DFT results

[PBEsol at r2SCAN's lattice] ordered Hf0.5Zr0.5O2 (space group Pc), Mg_Hf–Si_Hf pair, orthorhombic (polar), alternately stacked (001) planes of Hf and Zr, defect charge -2, C1 point symmetry: interatomic distance d_Si–O from the defect Si, averaged over 3 adjacent O atoms = 1.644 angstrom
[HSE06 on r2SCAN geometries] amorphous Ga-Zn-O with Ga:Zn = 5:1, Ga atom (bonded to 5 O; 3.80 Å from the defect) at interstitial H (charge +1; as a hydroxyl; nearest metals Ga at 2.4 Å, Ga at 2.4 Å, Ga at 2.8 Å, Ga at 3.0 Å and Ga at 3.1 Å) (remark: such values missed their lab check; a learned potential made the glass): gallium-71 quadrupolar coupling C_Q = -16.4 MHz
[PBEsol on r2SCAN+rVV10 geometries] short-circuited Ni(001)/Hf0.5Zr0.5O2(001)/Ni(001) capacitor with the film in the ferroelectric Pca2_1 phase, 10-cation-plane slab with ordered cations, fcc Ni epitaxially strained to the slab, atomically abrupt contacts, no domain walls, zero of polarization at cubic fluorite (remark: not checked against measurements): out-of-plane electric field in the film (negative when opposite to the polarization) = 2.0 MV/cm
[HSE06 ΔSCF] SiO2 film on (1-100)-oriented 4H-SiC, O atom (bonded to 1 C at 1.18 Å; bonded to the added C; 2.0 Å into the amorphous SiO2 from the interface) at interstitial C (charge -1; spin moment 1 μB; 1.1 Å into the amorphous SiO2 from the interface) in a stack (remark: atoms' shifts narrowly missed their lab check; one small model of the interface; the mean of any spin-split line; includes a wider rearrangement of the stack; atoms move off their sites): O 1s binding energy shift with respect to the same atom without the defect = -0.03 eV